DFT results

The point defect Hf_Ti (site 2 of 2) in TiSiC2 (R3m, #160) (1 in 8) was studied in PET-OMat-S+D3(BJ) (machine-learned potential), where its energy of substitution equals 0.0 eV.
The point defect Cd_Zn in tetragonal ZnV2O4 (1 in 4) was studied in r2SCAN (remark: not the ground state), where its D(E) averaged from about 0.4 eV below to about 0.4 eV above EF equals 0.398 states/eV per atom, its spin polarization ratio near the Fermi energy equals 99.94 %, its total spin magnetic moment of the cell equals 16 μ_B and its max. atomic spin moment ms equals 1.668 μ_B.